- MgBe2As2 (space group P-3m1), gap: own, wavelength: 365, pitch: 164, height: 292: r²SCAN, with independent particles film n at 365 nm 4.62, film extinction coefficient at 365 nm 0.32
- Ba3Fe2O5 (space group Immm), element: Fe: PBEsol+U+V average linear-response Hubbard U 6.99 eV, linear-response inter-site V averaged over the ligands 1.12 eV, d character of the VBM (PBEsol+U+V) 19 %
- SrMn(SeO3)2 (space group P21/c): r²SCAN+U net spin moment 0.00 Bohr magnetons per atom
- LaRuGe2(111) (space group P21/m): r2SCAN surface energy σ 1.09 J m⁻²
- KAlSb4 (space group Pnma), gap: own, wavelength: 589, thickness: 500: r²SCAN+rVV10 with independent particles and r²SCAN+rVV10's gap, at long wavelengths n(0) (IPA) 3.54, long-wavelength birefringence in the independent-particle approximation 0.360
- KTa2Te4 (space group C2/m): r²SCAN+rVV10 mean atomic volume 29.5 Å3/atom
- ScSbS3 (space group Pnma): HSE06+D3 mean atomic volume 21.7 Å3/atom
- CeFe3(BO3)4 (space group R32): r²SCAN+U density 4.40 g/cm3, E_compound − E_competing phases 11 meV atom⁻¹
- AgGaSeS (space group Cc): r²SCAN's bands fitted to HSE06's (with spin-orbit coupling) Eg of the adopted band structure in HSE06 with spin-orbit interaction 1.78 eV
- wittichenite (BiCu3S3): an optimally tuned hybrid with spin-orbit coupling theoretical band-gap energy 1.39 eV; vs lab value: optical gap 1.4 eV (direct forbidden Tauc fit, optical absorption)
- wurtzite lanthanum nitride (space group P63mc): Boltzmann equation in r²SCAN+rVV10 wave-like tunneling fraction of the lattice thermal conductivity at 300 K from the Boltzmann transport equation with r2SCAN 0.35 %, ratio of κL in the most conductive direction to that in the least conductive at 300 K (Boltzmann transport, r²SCAN) 1.46, κ_lat along the lowest-conductivity axis (T = 300 K, BTE, r²SCAN) 22.82 W/(m·K), ⟨Γ/ω⟩ (phonon BTE, r2SCAN, 300 K) 1.56 %, direction-averaged lattice contribution to the thermal conductivity at 300 K from Boltzmann transport theory at the r2SCAN level 26.29 W/(m·K)
- HgSnS3 (space group P21/m): HSE06+D3 theoretical direct band gap 1.34 eV, density 6.07 g/cm3, E_compound − E_competing phases 37 meV atom⁻¹
- Gd(CN2)Cl (space group P21/m), (001) surface: r2SCAN surface energy σ 0.29 J m⁻²
- Sc2GeSe (space group I41/amd), temperature: 300, grain: 20: HSE06 four-phonon scattering fraction for heat-carrying phonons at 300 K (BTE, HSE06) 9.6 %, phonon mean free path at which the normalized cumulative κL reaches 0.5 (BTE with HSE06, T = 300 K) 31.4 nm
- Nd2MgSnO6 (space group P21/c): HSE06 highest principal lattice thermal conductivity at 300 K from the Peierls–Boltzmann equation with the HSE06 hybrid functional 5.11 W/(m·K)
- HfTaB2 (space group Amm2): Eliashberg theory (on r²SCAN's linear response, with PBEsol's spin-orbit correction) Sommerfeld constant from r2SCAN with any spin-orbit coupling correction included 3.75 mJ/(mol K²), anisotropic Eliashberg Tc (r2SCAN, with any spin-orbit correction) 0.0 K, λe-ph 0.32, Tc (iso. Eliashberg, r2SCAN, incl. any SOC correction) 0.0 K, r2SCAN λ⟨ω²⟩ with spin-orbit correction where applied 649 meV², logarithmically averaged phonon energy ħω_log 30.7 meV
- Cs2Ba(TeO3)2 (space group R-3m): r2SCAN bulk modulus B 30 GPa
- Ba2PrOsO6 (space group C2/m): Boltzmann equation in r²SCAN wave-like tunneling fraction of the lattice thermal conductivity at 300 K from the Boltzmann transport equation with r2SCAN 16.34 %, ⟨Γ/ω⟩ (phonon BTE, r2SCAN, 300 K) 3.41 %
- A15 V3Co: r2SCAN mean linear thermal expansion coefficient at 300 K within the full quasi-harmonic approximation (r2SCAN) 6.9 ppm/K, fraction of the positive contribution to thermal expansion canceled by modes with negative Grüneisen parameters at 300 K (r2SCAN) 0.00 %
- Ho2W2C3 (space group C2/m): r²SCAN, with independent particles film extinction coefficient at 193 nm 1.96, film n at 193 nm 1.99, thickness for OD 3 at 193 nm 54 nm
- InAl2P3 (space group Cc): r2SCAN max. principal κL (300 K, BTE, r2SCAN) 26.18 W/(m·K)
- WRh3 (space group P63/mmc): r2SCAN bulk modulus B 312 GPa
- WF6 (space group Pnma), (010) surface: r²SCAN+rVV10 ionization energy 11.08 eV
- Mg4VO5 (space group C2/m): r²SCAN+U mean atomic volume 9.5 Å3/atom